## monoclinic Al₂Cu₂HgS₅ (Cm, No. 8)
r²SCAN results
ΔEf: -0.80 eV atom⁻¹